* triclinic Na₃MgMn₂O₆ (P1, no. 1): r²SCAN+U net magnetic moment 0.00 μB per atom
* orthorhombic Zn₃MnS₄ (Pmn2₁, no. 31): r²SCAN net magnetic moment 0.00 μB per atom
* rhombohedral PuCl₂F (R3m, no. 160): r²SCAN+rVV10 net magnetic moment 1.25 μB per atom
* HfTi2Zn (P4/mmm): r²SCAN net magnetic moment 0.00 μB per atom
* tetragonal Ti₄GaSi (P4/mcc, no. 124): r²SCAN net magnetic moment 0.00 μB per atom
* monoclinic MnNbCl₆ (C2/c, no. 15): r²SCAN+U+rVV10 net magnetic moment 0.50 μB per atom
* Fe2TaSi (Cmcm): r²SCAN net magnetic moment 0.00 μB per atom
* LiLa2TcO6 (P21/c): r²SCAN net magnetic moment 0.20 μB per atom
* triclinic Co₂HTeO₆ (P1, no. 1): r²SCAN+U net magnetic moment 0.00 μB per atom
* Ba12Ga7O (R-3): r²SCAN net magnetic moment 0.05 μB per atom
* tetragonal UIrGa₅ (P4/mmm, no. 123): r²SCAN net magnetic moment 0.00 μB per atom
* trigonal CsKRhF₆ (P312, no. 149): r²SCAN net magnetic moment 0.11 μB per atom